Calculations on Zn3CoN (P4/mmm) with TM yield a density of states within about 0.4 eV of the Fermi level of 0.385 states/eV per atom, a spin polarisation near the Fermi level of -20.31 % and a largest spin moment on one atom of 0.733 μB. With PBEsol, we obtain for LuWO4 (P2/c) (+2.4% biaxial strain in (010), no Poisson relaxation) a density of states within about 0.4 eV of the Fermi level of 0.469 states/eV per atom, an energy relative to the unstrained cell of 15.82 meV/atom and a mean in-plane stress, positive in tension of 8.417 GPa.